Pd3NaH2 in Cmmm, r2SCAN cell and atomic positions, with b > a > c
functional: LAK
Sharvin conductance per unit area through the (001) plane: 0.612 ×10¹⁵ S/m²
Sharvin conductance per unit area through the (100) plane: 0.364 ×10¹⁵ S/m²
Sharvin conductance per unit area through the (010) plane: 0.411 ×10¹⁵ S/m²
Sharvin conductance per unit area through the (110) plane: 0.364 ×10¹⁵ S/m²
Sharvin conductance per unit area through the (101) plane: 0.573 ×10¹⁵ S/m²
Sharvin conductance per unit area through the (011) plane: 0.590 ×10¹⁵ S/m²

Al4Zr2C5 in R-3m, structure optimized with r2SCAN
functional: HSE06
Sharvin conductance per unit area through the (0001) plane: 0.0933 ×10¹⁵ S/m²
Sharvin conductance per unit area through the (10-10) plane: 0.166 ×10¹⁵ S/m²
Sharvin conductance per unit area through the (11-20) plane: 0.168 ×10¹⁵ S/m²
Sharvin conductance per unit area through the (10-11) plane: 0.166 ×10¹⁵ S/m²